## wurtzite aluminum nitride, B_{Al}–Sc_{Al}, charge +1, spin 1/2, about Cs symmetry, nucleus: N with 3 Al at 1.89 to 1.93 Å, with the most spin
DFT-HSE06 results
PAW-sphere p spin population of the atom: 0.511 electrons